* PbInNpCl6 (P-31c): r²SCAN+rVV10 average volume per atom 33.0 Å3/atom
* tetragonal Rh₂NiSc (P4/mmm): DFT-r2SCAN average volume per atom 14.0 Å3/atom
* orthorhombic NbZrO₄ (Cmmm): DFT-r2SCAN average volume per atom 12.4 Å3/atom
* SrHfS3 (C2/m): DFT-r2SCAN average volume per atom 24.4 Å3/atom
* trigonal HfYSbO₆ (P3̄1c): DFT-r2SCAN average volume per atom 13.2 Å3/atom
* monoclinic Au₂Cu₃ (C2/m): DFT-r2SCAN average volume per atom 14.0 Å3/atom
* orthorhombic GaMnZr (Imma): DFT-r2SCAN average volume per atom 17.1 Å3/atom
* hexagonal CoLaP (P6₃/mmc): DFT-r2SCAN average volume per atom 19.1 Å3/atom
* K3Tl3MgBr8 (R-3m): r²SCAN+rVV10 average volume per atom 36.5 Å3/atom
* Hf3Ni2Rh (Cmmm): DFT-r2SCAN average volume per atom 16.3 Å3/atom
* monoclinic Ba₆PI₃Br₂ (C2/m): r²SCAN+rVV10 average volume per atom 38.4 Å3/atom
* TlAcMnSe3 (P21/m): r²SCAN+rVV10 average volume per atom 32.1 Å3/atom